Calculated properties

According to r2SCAN, a Ga atom (with a share of the trapped electrons; neighbours O at 1.90, 1.91 and 1.92 Å; nearest metal In at 2.68 Å; 2.62 Å from the defect) at an O vacancy holding one H (charge -1; as H on metal; the missing O was bonded to 3 Ga; nearest metals Ga at 2.0 Å, Ga at 2.0 Å, Ga at 2.6 Å, In at 3.2 Å and Ga at 3.3 Å) in indium gallium oxide (amorphous, 1 In per 2 Ga) (remark: a learned potential made the glass; metals trap two of the electrons, and in HSE06 such forms are almost never as stable as charge +1) has a gain of s electrons in the atom's sphere (relative to the same atom without the defect) of 0.11.

At the r2SCAN+rVV10 level, the band of the O-H stretch of OH bonded to Al and Si (mixed with the O-H stretch of weakly hydrogen-bonded OH bonded to Si; one mode per cell) at the reacting site after the step O-SiMe3* + Al2Me6 → O-Al2Me5* + SiMe4 (earlier: SiMe3(NMe2) binds at O-H and loses NMe2 as HNMe2) on α-cristobalite SiO₂(101) surface with 4.9 single silanol groups per nm² (cell covering 1.6 square nanometres) (remark: the product may have lower forms) shows a mean length of the stretching bonds of 0.968 Å and a Cartesian force constant between the bond's two atoms (along the bond) of 47.4 eV/Å².

According to HSE06 ΔSCF, a Ga atom (bonded to 3 N at 1.94 Å; 2.0 Å from the defect's centre; 6.1 Å into the Al0.25Ga0.75N from the interface at the N face (000-1) of GaN) at an N vacancy (charge +1; 6.1 Å into the Al0.25Ga0.75N from the interface at the Ga face (0001) of GaN) in a stack of coherently strained Al₀.₂₅Ga₀.₇₅N on GaN(0001) (remark: atoms' shifts narrowly missed their lab check; one small model of the interface; the alloy is an ordered stand-in; includes this model's interface dipole) has a core-level Ga 2p binding-energy shift (relative to the mean line inside the GaN without the defect) of 0.66 eV.

According to LAK on r2SCAN geometries, a Ga atom (bonded to 5 O; 3.21 Å from the defect) at an O vacancy holding two H (charge +2; as one H on metal and a hydroxyl; the missing O was bonded to 2 In, 1 Ga and 1 Zn; nearest metals Zn at 1.8 Å, Ga at 1.9 Å, In at 2.8 Å, In at 2.8 Å and In at 3.2 Å) in amorphous InGaZnO_x (In/Ga/Zn molar ratio 3/2/1) (remark: such values missed their lab check; a learned potential made the glass) has a quadrupole coupling C_Q of ⁷¹Ga of -29.4 MHz.